Simulation summary

chromium diiodide (CrI2) in P-31m by r2SCAN+rVV10 -> magnetic moment per atom 1.33 μB per atom
Li5TlSn in R3m by DFT (r2SCAN) -> magnetic moment per atom 0.00 μB per atom
AgTlS in P4/nmm by hybrid DFT (HSE06) -> calculated E_g^dir 1.43 eV, calculated band gap including spin-orbit coupling 1.04 eV
AgFeO(SO4) in C2/c by DFT (r2SCAN) -> maximum local moment m_max 3.64 μ_B, net magnetization 0.00 T, ferromagnetic stabilization energy relative to the lowest competing magnetic order -217 meV per magnetic atom
Rb3SBr in R3c by DFT (r2SCAN) -> ΔE_f -1.45 eV atom⁻¹
FeKO3 in I4132 by r2SCAN+U -> maximum local moment m_max 2.70 μ_B, net magnetization 0.00 T, ferromagnetic stabilization energy relative to the lowest competing magnetic order -20 meV per magnetic atom
MnBO3 in C2/c by PET-OMat, quasi-harmonic to first order (on a structure that the potential relaxed and DFT didn't) -> orientationally averaged coefficient of linear thermal expansion α at room temperature from a machine-learned interatomic potential 8.2 ppm/K, mean α_L (ML potential, 300–1000 K) 9.7 ppm/K, mean Grüneisen constant at room temperature using a machine-learned force field 1.07
YbLi2O2 in P-3m1 by DFT (r2SCAN) -> crystal density 6.91 g/cc, atomization energy per atom 4.57 eV atom⁻¹
RbCaCl3 in P4/mmm by r2SCAN+rVV10 -> crystal density 2.73 g/cc, energy relative to the most stable decomposition products 85 meV atom⁻¹, atomization energy per atom 3.96 eV atom⁻¹
AuPd in I41/amd by DFT (r2SCAN) -> cell volume per atom 16.2 A^3/atom
Os4V2EuSi2 in I4/mmm by DFT (r2SCAN) -> maximum local moment m_max 6.59 μ_B, net magnetization 0.00 T, absolute DOS spin polarization at E_F 0.0 %, ferromagnetic stabilization energy relative to the lowest competing magnetic order -23 meV per magnetic atom
Ba3SiO in Pm-3m by r2SCAN+rVV10 -> crystal density 4.98 g/cc, energy relative to the most stable decomposition products 35 meV atom⁻¹, atomization energy per atom 4.28 eV atom⁻¹, D(E_F) 0.02 per eV per atom